crystal	space group	system	theory	result
Ru2CuAl	Pmmm	with the lattice vectors of Pt2CuAl	r²SCAN	density of states within about 0.2 eV of the Fermi level 1.383 states/eV per atom; mean Fermi velocity 3.066 10⁵ m/s
Ge5C	P3m1	-	HSE06	density of states within about 0.2 eV of the Fermi level 0.071 states/eV per atom
MnCoPtNi	Pmmm	+0.75% equibiaxial strain in (001)	MVS	density of states within about 0.2 eV of the Fermi level 0.931 states/eV per atom; mean Fermi velocity 3.269 10⁵ m/s; spin polarisation near the Fermi level -65.40 %; largest spin moment on one atom 3.696 μB
Sc2AsSe	P63/mmc	-	AM05	density of states within about 0.2 eV of the Fermi level 0.497 states/eV per atom
Zn4SSe2Te	C2/m	-	r²SCAN	density of states within about 0.2 eV of the Fermi level 0.114 states/eV per atom
Pt2AgB	R3m	-	PBEsol	density of states within about 0.2 eV of the Fermi level 0.251 states/eV per atom; mean Fermi velocity 6.951 10⁵ m/s; elastic constant C11 152.6 GPa; elastic constant C12 155.6 GPa; elastic constant C13 177.1 GPa; elastic constant C33 245.4 GPa
VPSe	Immm	on the lattice of NbPSe	r²SCAN	density of states within about 0.2 eV of the Fermi level 0.463 states/eV per atom; spin polarisation near the Fermi level 72.46 %; largest spin moment on one atom 1.134 μB
Hf2AuC	R3m	-	PBEsol	density of states within about 0.2 eV of the Fermi level 0.881 states/eV per atom; mean Fermi velocity 2.949 10⁵ m/s; Drude plasma energy (mean over directions) 4.574 eV; Drude plasma energy (in the basal plane) 5.204 eV; Drude plasma energy (along c) 2.935 eV; resistivity times mean free path, ρλ (mean over directions) 9.361 10⁻¹⁶ Ω m²